First-principles data

IrLa2NaO6 (P21/c) was studied in r²SCAN, where its theoretical band gap E_g equals 0.42 eV.

BaV2H5O (I41md) was studied in r²SCAN, where its density ρ equals 4.29 g/cm^3 and its cohesive energy equals 3.69 eV per atom.